Calculated properties

formula	case	functional	remark	result
amorphous In-Ga-Zn-O (In:Ga:Zn = 1:1:2)	O atom (bonded to 1 In, 1 Ga and 1 Zn; to 1 In, 1 Ga and 2 Zn without the defect; 1.73 Å from the defect) at an O vacancy (charge 0; the missing O was bonded to 1 In and 2 Zn; nearest metals Zn at 1.9 Å, Zn at 2.0 Å, Ga at 2.7 Å, In at 2.7 Å and Zn at 3.5 Å)	LAK on r²SCAN geometries	such values missed their lab check; a learned potential made the glass; the sign means little, as η is near 1	¹⁷O quadrupole coupling C_Q (eQV_zz/h) -3.01 MHz
bare monoclinic ZrO2(-111)	surface Zr atom (bonded to 6 O, and to F of the adsorbate; 0.8 Å below the adsorbate-free surface's top heavy atom; one of 2 alike) beside intact adsorbed ClF3, coverage 0.75 per nm²	PBEsol ΔSCF on r²SCAN+rVV10 geometries	its lab check passed, but had no case like this; its calibration, in a metal, may not carry over; at best metastable, as a reacted form is lower; less sure for a transition metal in a compound	Zr 3d5/2 BE (vs. E_vac of the adsorbate-free surface, one-point calibration to experiment) 186.39 eV
nitrogen on the oxygen site with added hydrogen near the interface of a-Al₂O₃ on a-InGa₃Zn₂O₈	in the amorphous InGa₃Zn₂O₈, 0.2 Å away from interface 1	HSE06	one site in one model; a nearby site is lower; a lower state of another sort isn't counted; includes a wider rearrangement of the stack; the passivant doesn't stay bonded at the defect; its depth differs with its charge; not checked against measurements	Eb(H) at constant q = +3 (vs. free H atom, Eb > 0 means bound) 3.68 eV
HCHO adsorbed on Al-terminated Ni2Al3(10-11)	-	r²SCAN+rVV10//rev-vdW-DF2	the same calculation in rev-vdW-DF2 missed its lab check	ΔE_ads (negative for stable adsorption) -2.79 eV; formation energy relative to CH₄(g), H₂O(g) and H₂(g) -0.18 eV